DFT results

We ran DD-RSH-CAM on interstitial O in La3AgO6 [P2/m] (remark: further charges may be stable) and found that its transition level above valence band (+2/0) is 1.61 eV, its transition level below conduction band (+2/0) is 1.82 eV, its transition level above valence band (0/-1) is 2.59 eV, its transition level below conduction band (0/-1) is 0.84 eV, its transition level above valence band (-1/-2) is 2.89 eV and its transition level below conduction band (-1/-2) is 0.55 eV.

When the (0 0 1) face of Br3 La6 Si7 [Pmmn] (Br-terminated, with 2 Br, 2 La and Si beneath) is calculated with r2SCAN meta-GGA, the tensile surface stress averaged over directions is -0.1 N/m.

When Nb_Hf in ordered Hf0.25Zr0.75O2 [I-42m] is calculated with HSE06 hybrid DFT, the zero phonon line (hole capture at charge 0) is 3.93 eV, the relaxation energy (hole capture at charge 0) is 1.04 eV, the mean phonon energy (hole capture at charge 0) is 74 meV, the lower bound on the Huang Rhys factor (hole capture at charge 0) is 14.1, the classical barrier to nonradiative capture (hole capture at charge 0) is 1.99 eV and the emission peak if radiative (hole capture at charge 0) is 2.88 eV.

When Bi_i in Bi6 O12 Se1 [R-3] is calculated with r²SCAN with HSE06 band edges (remark: further charges may be stable), the emission width at 300 K (electron capture at charge +2) is 0.50 eV.

When the (1 1 0) face of Ir5 Sn7 [I4mm] (terminated by half a layer of Sn, with Sn beneath) is calculated with r2SCAN meta-GGA, the surface energy is 1.3 J/m².

When NiSeO3 [Pnma] is calculated with r²SCAN+U, the volume is 11 Å³ per atom.

When a random substitutional alloy of MnIr0.25Pd0.75 [P4/mmm] is calculated with r2SCAN meta-GGA, the mean sizes of spin moments in atomic spheres (Mn) is 4.02 μB.

When the (100) surface of Cs3PuO4(OH)2·3H2O [C2/c] (ending in half a plane of CsO over H) is calculated with r2SCAN meta-GGA, the outer atoms move out from slab middle (O) is -0.16 Å and the outer atoms move out from slab middle (Cs) is -0.37 Å.

When F_O in MoO3 (molybdenum trioxide) [P63/m] (Wyckoff site 6h, x = 0.01, y = 0.28, z = 0.25) is calculated with r²SCAN with HSE06 band edges (remark: further charges may be stable), the unpaired electrons (charge +1) is 0.00 and the unpaired electrons (charge 0) is 1.

When the (0 1 0) face of C8H7NdO9 [P-1] (Nd-terminated, with HO3 beneath) is calculated with r²SCAN+rVV10 (remark: 4f levels left out), the calculated gap at face is 4.26 eV.

When the (1 0 0) face of TbN (terbium nitride) [Fm-3m] (TbN-terminated, with TbN beneath, from the bulk band edges) is calculated with HSE06 hybrid DFT (remark: 4f levels left out), the ionization potential is 3.7 eV.

When the (010) surface of CH3O3PSn [P21/c] (ending in H over H and C) is calculated with r²SCAN+rVV10, the outer atoms move out from slab middle (H) is -0.01 Å.